Simulation summary

TM predicts that Ca2MgIn6 (space group P-3m1) (remark: doubtful) has a density of electronic states g(E) within roughly 0.2 eV on either side of the Fermi level of 0.395 states/eV per atom. HSE06 gives a (101) film of Mn2Co4Ga2C (about 8 Å thick (on the ordered crystal's own axes), with Rh for the outermost Co) a density of electronic states g(E) within roughly 0.2 eV on either side of the Fermi level of 0.247 states/eV per atom, a spin polarization near the Fermi level of 1.84 % and a maximum spin magnetic moment on a single atom of 3.627 μ_B. PBEsol predicts that LaCrF6 (space group Fm-3m) has a maximum spin magnetic moment on a single atom of 2.490 μ_B. r2SCAN+rVV10 predicts that the (100) face of Y2AuSi2 (space group P4/mbm) (13.6 Å slab) has a density of electronic states g(E) within roughly 0.2 eV on either side of the Fermi level of 0.466 states/eV per atom. r2SCAN+SOC gives the (010) face of Sc2InN3 (space group Pmmn) (4.5 Å slab) a valence band maximum below the vacuum level of 3.9 eV. HSE06 gives the (10-10) face of Sr2Ni4GeSi (space group P-3m1) (7.0 Å slab) an E_vac − E_F of 3.0 eV. r2SCAN gives the (100) surface of Au2CuIn (space group I4/mmm) (8.3 Å film) an E_vac − E_F of 4.4 eV. PBEsol+DMFT predicts that Ba2CuO3 (space group Immm) has a largest screened d-shell local moment in the paramagnetic phase of 0.053 μ_B and a largest instantaneous d-electron local moment of 0.688 μ_B. PBEsol+D3 predicts that the (010) face of Ga3Al3Sb2PAs3 (space group Cm) (12.3 Å slab) has an electron affinity (EA) of 4.0 eV. r2SCAN gives HfZr3Ni4Ge4 (space group Pm) a density of electronic states g(E) within roughly 0.4 eV on either side of the Fermi level of 0.411 states/eV per atom and a ΔH_mix relative to HfNiGe (Pnma) and ZrNiGe (Pnma) of 0.460 meV per atom. r2SCAN predicts that FePd6Al (space group P4/mmm) has a density of electronic states g(E) within roughly 0.4 eV on either side of the Fermi level of 0.688 states/eV per atom, a spin polarization near the Fermi level of -17.10 % and a maximum spin magnetic moment on a single atom of 3.578 μ_B. PBEsol+SOC predicts that Ir substituting for Si (site 1 of 3) in Mg9Si5 (space group P63/m) (1 in 10) has a density of electronic states g(E) within roughly 0.4 eV on either side of the Fermi level of 0.296 states/eV per atom. PBEsol gives K4Ag3AuC8 (space group Fmmm) a ΔH_mix relative to KAgC2 (P42/mmc) and KAuC2 (P42/mmc) of -0.396 meV per atom. PBEsol gives C substituting for O (6-fold site) in SrCu2O3 (space group Cmmm) (5.56% C) a density of electronic states g(E) within roughly 0.4 eV on either side of the Fermi level of 0.394 states/eV per atom. r2SCAN-L predicts that Si substituting for Sb in Ba3SbO6 (space group R-3) (1 in 4) has a density of electronic states g(E) within roughly 0.4 eV on either side of the Fermi level of 0.766 states/eV per atom. optB88-vdW gives a 2D form of Hf2SSe3 (space group Pmn2_1) (number of layers: 1) (remark: doubtful) an electron affinity (EA) of 5.2 eV.